{"formula": "TiHfPb2O6", "sg": "No. 25", "xc": "PBE+U", "remark": "doubtful", "directional harmonic mean hole mass ⟨1/mh*⟩⁻¹ [mₑ]": 0.573}
{"formula": "ordered K0.5Li0.5Se", "sg": "No. 194", "xc": "GGA-PBEsol", "average volume per atom [Å^3/atom]": 25.6}